First-principles data

DD-r²SCAN gives As replacing O in monoclinic HfO₂ (on the O site with 3 Hf neighbours at a mean 2.08 Å, net spin 0 μB at charge +1 and 1 μB at charge 0) (remark: it has rearranged away from the named sites; one charge is never the lowest (negative U)) a transition level above valence band (+1/0) of 3.97 eV and a transition level below conduction band (+1/0) of 2.61 eV.

G₀W₀@r²SCAN + r²SCAN relaxation energies gives Ag on C's site in 4H-SiC (P63mc) (on the 2b site with 4 Si neighbours at a mean 1.88 Å) (remark: less sure for a partly filled d or f shell; a lower state may be missing; the host's gap may be too narrow; not converged with the cell's size; not checked against measurements) a transition level above valence band (+2/+1) of 1.77 eV.

dielectric-dependent range-separated hybrid r²SCAN gives an adatom of Y on free-standing monolayer 2H-MoS2 (remark: such values missed their lab check) a transition level above valence band (+2/+1) of 0.83 eV, a transition level below conduction band (+2/+1) of 1.92 eV and a transition level relative to the vacuum level (+2/+1) of -5.83 eV.